DFT results

the reaction CH3C(CH)C(CH)CH3* → CH3C(C)C(CH)CH3* + H* on Ru(10-11) by r2SCAN+rVV10//rev-vdW-DF2 (remark: not checked against measurements) => ΔEr (each adsorbed species calculated separately) -0.70 eV
substitutional F at the O site in a-InGaZnO with In:Ga:Zn = 5:1:3, at the oxygen site bound to zinc at 1.90 and 2.10 Å and to indium at 2.11 and 2.15 Å prior to defect formation by HSE06 hybrid DFT (remark: a learned potential made the glass; not checked against measurements; one site in one model) => energy change on filling the oxygen vacancy from ½F₂ (charge 0 before and +1 after, Fermi level at the conduction band edge, negative if favourable) -4.36 eV, energy change on filling the oxygen vacancy from ½F₂ (charge +2 before and +1 after, Fermi level at the conduction band edge, negative if favourable) -4.45 eV